## Sr2Cu3ZnSb4 (space group P-4m2)
DFT (r2SCAN) results
resistivity times mean free path along worst axis: 535 ×10⁻¹⁶ Ω m²